Calculated properties

1. Si0.5Ge0.5(100)-(2×1) with the dangling bond of every dimer atom saturated by one H, intact adsorbed CH2, coverage 0.82 per nm²: r2SCAN on r2SCAN+rVV10 geometries (remark: one random arrangement of the alloy; partly dissociated, with a bond stretched by over 18%; at best metastable, as a reacted form is lower; a bond of the surface opens) change in the vacuum energy level from the adsorbate-free to the adsorbate-covered surface -0.13 eV
2. luzonite Ga3AlAs4 (space group P-43m), vanadium (V, which isn't a vacancy) on Al's site, an ordered alloy: DFT-HSE06 (remark: this method missed its lab check on levels) zero-phonon line (ZPL) for hole capture at q = -1 1.36 eV, reorganisation energy λ for hole capture by a centre of charge -1 0.17 eV, average phonon energy ⟨ħω⟩ for hole trapping at a defect of charge -1 22 meV, lower bound on the Huang–Rhys factor S for hole capture in charge state -1 7.7, classical barrier height Eb for nonradiative h⁺ capture at q = -1 2.07 eV, emission peak energy for radiative hole capture in charge state -1 1.19 eV
3. MoCp2Cl2 adsorbed on Mo(110) precovered with 14.3 Zn per nm², 1.75 nm² cell: r2SCAN+rVV10//rev-vdW-DF2 (remark: the same calculation in rev-vdW-DF2 missed its lab check on clean surfaces; an adsorbed state may be short-lived; it may split as it lands; the clean surface was searched harder than the layer; it binds differently on the clean surface) ΔE_ads relative to the clean surface (positive = weaker adsorption) 2.09 eV
4. nitrided SiO2 on the polar faces of 4H-SiC, C atom (bonded to 1 H at 1.09 Å and 3 Si at 1.87 to 1.88 Å; bonded to the added H; 3.4 Å into the 4H-SiC from the interface at the C face (000-1) of 4H-SiC) at interstitial H (charge +1; 2.3 Å into the 4H-SiC from the interface at the C face (000-1) of 4H-SiC) in a stack: HSE06 ΔSCF (remark: atoms' shifts narrowly missed their lab check; one small model of the interface) C 1s chemical shift relative to the same atom in the absence of the defect 0.38 eV
5. bare (111)-oriented rhodium surface, ordered monolayer of the phosphonic acid C7H9O3P (R-PO(OH)2 → RPO3H* + ½ H2, R = benzyl): r2SCAN+rVV10 on rev-vdW-DF2 geometries (remark: this kind of calculation missed its lab check) SAM packing density with the lowest energy per adsorbate (3.22 vs 4.02 vs 4.6) 3.22 molecules/nm²
6. cubic scandium oxide, complex formed by a N-on-O substitution and a N-on-O substitution, in its lowest form at each charge: DD-r2SCAN (remark: the supercell may bias an open shell's anisotropy; not checked against measurements) lowest principal elastic dipole moment at charge +1 and EF = Ev (positive sign: defect expands the lattice) -4.2 eV, intermediate principal value of the elastic dipole tensor (positive = expansive) for charge state +1, Fermi level at the VBM 2.9 eV, most positive principal value of the elastic dipole tensor for charge state +1, Fermi level pinned at the VBM (positive for an expansive defect) 11.8 eV
7. SiH3CH3* ⟶ CH3* + SiH3* on Co/Si-terminated CoSi(100) with an Cl areal density of 8.5 atoms per nm², 1.17 nm² cell: RPBE//rev-vdW-DF2 (remark: the surface itself rearranges; the saddle has no imaginary mode on a rigid slab; the layer rearranges into a higher form than its reference, and a lower one may exist; the reactant is unbound in this method, so this means little) reaction barrier measured from the adsorbed reactant 3.97 eV
8. amorphous In-Zn oxide (In:Zn = 5:1), 12 non-hydroxyl O atoms (those within 4 Å of the defect) at interstitial H (charge -1; as a hydroxyl; nearest metals Zn at 2.4 Å, In at 2.6 Å, In at 2.9 Å, In at 3.0 Å and In at 3.0 Å): DFT-r2SCAN (remark: not checked against measurements; a learned potential made the glass; the structure isn't a minimum in HSE06; it may ionize in a larger cell; metals trap two of the electrons, and in HSE06 such forms are almost never as stable as charge +1; includes a lasting rearrangement of the glass; without the cell's charged background, about 0.2 eV higher per unit of positive charge) initial-state contribution to the mean oxygen 1s binding-energy shift from the same atoms in the absence of the defect -0.11 eV
9. the aqueous cleavage of the Si-C bond of Si(OH)F2-CH2SiH3 (a cluster model of SiC or SiCO) by H3PO4, 3 further explicit waters, etchant at 1 mol/L, associative path: ωB97M-V/C-PCM//B3LYP-D4 (remark: this method missed its lab check) ΔG of the reactant complex vs. separated reactants (25 °C) 18.1 kJ mol⁻¹, free energy of the Si–O bond-forming transition state TS1 relative to the isolated reactants at 25 °C 36.1 kJ mol⁻¹, Gibbs free energy of the intermediate (adduct) relative to the separated reactants at 25 °C 31.7 kJ mol⁻¹, free energy of the second transition state (Si–C bond breaking, 2 hydrogen transfers) with respect to the isolated reactants at 25 °C 163.7 kJ mol⁻¹, Gibbs free energy of the product complex relative to the separated reactants at 25 °C -53.6 kJ mol⁻¹
10. α-alumina, Ta in an interstitial position, net spin 0 μB at charge +3 and 1 μB at charge +2, in a metastable form at charge +2: DFT-r2SCAN (remark: one charge is never the lowest (negative U); it has rearranged away from the named sites; this method missed its lab check) trap level Et − Ev (+3/+2) 4.66 eV, trap depth Ec − Et (+3/+2) 2.49 eV
11. cubic Y2O3 (space group Ia-3), Ni on Y's site, on the Y site with 6 O neighbours at a mean 2.28 Å, net spin 2 μB at charge -1 and 1 μB at charge -2, in a metastable form at charge -1: HISS (remark: one vibration describes it poorly; such barriers missed their lab check, and real ones can be far lower) classical thermal barrier for electron capture from the 1D configuration-coordinate model, starting charge state -1 0.03 eV, Marcus barrier for electron capture in charge state -1 0.02 eV
12. bare (0001)-oriented cobalt surface, surface Co atom (bonded to 9 Co, and to C of the adsorbate; 0.1 Å above the adsorbate-free surface's top heavy atom; one of 3 alike) beside the adsorbed product of the step InMe3 → InMe2* + Me*, coverage 1.19 per nm²: PBEsol ΔSCF on r2SCAN+rVV10 geometries (remark: its lab check passed, but had no case like this; its calibration, in a metal, may not carry over; the product may have lower forms; about the mean of a spin-split line) BE(Co 2p3/2) relative to the Fermi edge with single-line experimental calibration 778.21 eV
13. ZB indium arsenide, W-on-In substitution, charge +1, 2 unpaired electrons, no free-carrier scattering, 1e20 defects/cm³, 300 K, relaxation-time approximation: PBEsol (partly with r2SCAN force constants) + T-matrix and Boltzmann transport (remark: the same calculation in r2SCAN missed its lab check on dopants that give free carriers; the defect's scattering is probably a little low; leaves out scattering by the defect's spin or reorientation; the host's gap nearly or wholly closes in this functional) phonon frequency at 50% cumulative lattice thermal conductivity 0.92 THz, phonon mean free path at 50% cumulative thermal conductivity 330 nm
14. V_O+N near the interface of the La-doped HfO2/SiO2 stack on Si(001), 0.2 Å into the amorphous HfO2 from interface 2, the first interface of SiO2 with HfO2: DFT-r2SCAN (remark: one site in one model; shallow levels aren't counted) single stable charge state over the full range of EF in the Si gap -1 e
15. monoclinic gallium oxide, complex formed by a Ca-on-Ga substitution and a Si-on-Ga substitution, charge +1, spin 1/2, on the Ga site with 4 O at a mean 1.84 Å and the Ga site with 6 O at a mean 2.00 Å, about C1 symmetry, nucleus: Ga with 6 O at 1.93 to 2.06 Å, 2.06 Å from the atom with the most spin: DFT-HSE06 e²qQ/h for ⁶⁹Ga 15.1 MHz, EFG asymmetry parameter η 0.78, net unpaired spin inside the atomic Voronoi polyhedron -0.005 electrons, s-orbital spin population in the atom's PAW sphere -0.003 electrons, p contribution to the site's PAW-sphere spin magnetisation -0.005 electrons
16. hydroxylated monoclinic HfO2(001) surface (7.6 bridging OH/nm²), S atom (bonded to H and C, and to Hf of the surface; accepting an H bond from O) of intact adsorbed EtSH, coverage 0.95 per nm²: PBEsol ΔSCF on r2SCAN+rVV10 geometries (remark: not checked against measurements) S 2p3/2 core-level shift (CLS) referenced to S bonded to H and C in gas-phase C2H5SH -0.25 eV